Simulation summary

With LAK, we obtain for CoCuAl2 (P4/mmm) (on the lattice of TiCuAl2) a net moment of 0.36 μB/atom.
Calculations on L12 FePd3 with DFT-PBEsol yield a net moment of 1.07 μB/atom. As measured, FePd3 (Pm-3m) has a saturation moment per atom of 1.09 μB (Cu3Au type, 0 K, ordered state).
Calculations on cubic TaCo (#221) with DFT-PBEsol (remark: not the ground state) yield a net moment of 0.83 μB/atom.
Calculations on hexagonal InFeO3 (at 6 GPa) with DFT (r2SCAN) (remark: not the ground state) yield a net moment of 1.00 μB/atom.
Calculations on Hf2VTiN4 (Pmm2) (on the lattice of Hf2ZrTiN4) with mBEEF (remark: doubtful) yield a net moment of 0.21 μB/atom.
With hybrid DFT (HSE06), we obtain for stannite-type CuMn2InSe4 (-2.25% biaxial strain parallel to (001), zero out-of-plane strain) a net moment of 0.00 μB/atom.
Calculations on tetragonal FeRh3Al2 (#123) (+1.5% [100] uniaxial strain) with HISS yield a net moment of 0.71 μB/atom.
Calculations on MoNi5 (P4/mmm) with DFT-PBEsol yield a net moment of 0.36 μB/atom.
With LDA (VWN), we obtain for trigonal Sn2MoS2Se4 (#164) a net moment of 0.00 μB/atom.
With WC, we obtain for cubic Mn3Ir (#221) a net moment of 2.66 μB/atom.
Calculations on rhombohedral VPbO2 (#166) with PBEsol+U yield a net moment of 0.47 μB/atom.
Calculations on PdNi2Ga (P4/mmm) with revTPSS yield a net moment of 0.21 μB/atom.
Calculations on tetragonal KTiF2Cl2 (#123) with r2SCAN+SOC yield a net moment of 0.17 μB/atom.
With HISS, we obtain for cubic ScIrCo4 (#216) a net moment of 1.20 μB/atom.
With r2SCAN+SOC, we obtain for tetragonal HfCo2Ag (#123) a net moment of 0.22 μB/atom.
With MS-B86bl, we obtain for spinel MgV2O4 (#227) (+0.8% [001] uniaxial strain) (remark: not the ground state) a net moment of 0.57 μB/atom.
Calculations on trigonal SnVS3Se (#156) with MS-PBEl yield a net moment of 0.17 μB/atom.
With PBEsol+SOC, we obtain for cubic Fr2MoAgBr6 (#225) a net moment of 0.30 μB/atom.
With PBEsol+SOC, we obtain for tetragonal CuMnAs (#129) (-3% biaxial strain parallel to (001), zero out-of-plane strain) (remark: not the ground state) a net moment of 0.75 μB/atom.
Calculations on trigonal Fe2Co3Si (#164) with DFT-PBEsol yield a net moment of 1.58 μB/atom.
Calculations on Nb2Mo2Se5Te3 (P3m1) with N12-SX yield a net moment of 0.08 μB/atom.
With rMS-RPBEl, we obtain for orthorhombic Ta2FeCoPt4 (#65) a net moment of 0.48 μB/atom.
Calculations on tetragonal Y3Fe2In (#123) with DFT (r2SCAN) (remark: doubtful: it relaxed to a cell whose proportions differ from the given one's by over 8%) yield a net moment of 0.62 μB/atom.
With PBEsol+SOC, we obtain for cubic Sc3CoAl4 (#229) a net moment of 0.18 μB/atom.